We ran r2SCAN on SrCaZnBiAs (Cmc2₁) and found that its energy of formation is -1.02 eV/atom.
When cubic perovskite BaNbO₃ (Pm-3m) is calculated with OFR2, the energy of formation is -3.01 eV/atom.
When SiGe₅O₁₂ (P1) is calculated with LDA (remark: doubtful: it includes the strain energy of another functional's geometry), the energy of formation is -2.05 eV/atom.
When PtAg₃ (P4/mmm) is calculated with TPSS, the energy of formation is 0.00 eV/atom.
We ran BEEF-vdW on AgAlSnTe₂S₂ (C2) and found that its energy of formation is -0.44 eV/atom.
We ran SCAN+rVV10 on NbTe2 (P63/mmc) and found that its energy of formation is -0.45 eV/atom.
When Pb4Cd2Se3STe2 (Cm) is calculated with PBEsol, the energy of formation is -0.44 eV/atom.
We ran HSE06 on LiSnN (P6₃mc) (remark: doubtful: it includes the strain energy of another functional's geometry) and found that its energy of formation is -0.19 eV/atom.
We ran PBEsol on Al7P4As2Sb (R3m) and found that its energy of formation is -0.44 eV/atom.
We ran optB86b-vdW on Nb4InGeN2 (P-6m2) and found that its energy of formation is -0.76 eV/atom.
When HfTaWMo (Pmmm) is calculated with PET-MAD-S 1.6 (machine-learned potential), the energy of formation is -0.02 eV/atom.
When Al₅PBi₂Sb₂ (R3m) is calculated with PBEsol, the energy of formation is -0.06 eV/atom.